{"compound": "C", "space_group": "Fd-3m", "system": "Sn on C's site next to a vacancy of C, charge +1, spin 1/2, about C2h symmetry", "method": "PBEsol on HSE06 geometries", "remark": "not a gapped ground state in this method", "net spin on all the C atoms [electrons]": 0.98, "net spin on all the Sn atoms [electrons]": 0.02}
{"compound": "3C-SiC", "space_group": "F-43m", "system": "interstitial Si, 3C polytype, charge +3, spin 1/2, about C3v symmetry", "method": "r2SCAN on HSE06 geometries", "remark": "the cell is far too small for this state", "net spin on all the C atoms [electrons]": 0.23, "net spin on all the Si atoms [electrons]": 0.77}
{"compound": "alpha-quartz SiO2", "system": "Zr incorporated on the Si sublattice complexed with C incorporated on the Si sublattice, charge -1, spin 1/2, about C1 symmetry", "method": "hybrid DFT (HSE06)", "remark": "a lower, rearranged state exists", "net spin on all the C atoms [electrons]": 0.65, "net spin on all the O atoms [electrons]": 0.31, "net spin on all the Si atoms [electrons]": 0.01, "net spin on all the Zr atoms [electrons]": 0.03}
{"compound": "HfZrO4", "space_group": "Pc, No. 7", "system": "Y incorporated on the Zr sublattice complexed with C incorporated on the O sublattice, polar orthorhombic phase, Hf and Zr in alternate (001) planes, charge +2, spin 1/2, on the O site with 2 Hf and 2 Zr at a mean 2.19 Å, about C1 symmetry", "method": "r2SCAN on HSE06 geometries", "net spin on all the C atoms [electrons]": 0.56, "net spin on all the Hf atoms [electrons]": 0.09, "net spin on all the O atoms [electrons]": 0.26, "net spin on all the Y atoms [electrons]": 0.00, "net spin on all the Zr atoms [electrons]": 0.09}